Fr2NaInF6 (space group Fm-3m), (110) surface, 12.7 Å film by DFT-PBEsol -> electron affinity 2.78 eV
InGa7P8 (space group I-4m2), Ge substituting for P (Ge_{P}) (next to 4 Ga), on 1 of 16 sublattice sites by DFT (LDA) (remark: doubtful) -> total spin moment per cell 0.000 μB, largest atomic spin magnetic moment 0.000 μB
SrMg2Rh (space group R3m), (11-20) surface, 4.6 Å film by DFT-PBEsol -> E_surf 0.65 J m-2
RuZn3 (space group I4/mmm), (100)-oriented surface, 7.4 Å thick by DFT-PBEsol -> theoretical bandgap 0.00 eV
Ca2Pd2Al4SiGe (space group Amm2) by DFT-r2SCAN -> mean density of states in a window of roughly ±0.4 eV centred on E_F 0.240 states/eV per atom, Hill shear modulus 52.68 GPa, Hill-averaged Young's modulus 132.1 GPa, mixing energy relative to CaPdAl2Ge and CaPdAl2Si in the I4mm structure 0.354 meV per atom, Poisson's ratio (Voigt–Reuss–Hill average) 0.254, speed of sound (longitudinal, polycrystalline) 5.991 km/s
Sr2Cu4AlGe3 (space group C222), Li substituting for Cu (site 3 of 3), 1 in 12 by DFT-r2SCAN -> cell parameter a 5.967 Å, unit cell dimension b 5.952 Å, cell length c 10.45 Å, average distance from the dopant site to its 5 nearest neighbors 2.642 Å, ΔV_atom/V_atom 1.118 %
γ-Nb4N3, Y substituting for Nb (Y_{Nb}) (5-fold site), on 1 of 20 sublattice sites by DFT-HSE06 -> mean density of states in a window of roughly ±0.4 eV centred on E_F 0.325 states/eV per atom
Nb6CP2 (space group C2/m) by DFT-HSE06 -> mean density of states in a window of roughly ±0.4 eV centred on E_F 0.353 states/eV per atom
W5Ag (space group Cmmm) by EAM (force field) -> atomic volume 16.4 A^3/atom
RbH2OF (space group Pnma), Se substituting for F, 1 in 8 by r2SCAN+D3(BJ)-ATM -> substitutional energy 5.54 eV
Ni3Sn-type Ti3In, As substituting for In (As_{In}), As doping level: 16.7% by DFT-PBEsol -> mean density of states in a window of roughly ±0.4 eV centred on E_F 1.163 states/eV per atom
Ca3PdIn3Sn2 (space group P-62m) by DFT-r2SCAN -> cell parameter a 7.615 Å, cell length c 4.537 Å, ρ 5.892 g/cm^3, mean nearest-neighbor separation 2.979 Å, shortest interatomic distance d_min 2.889 Å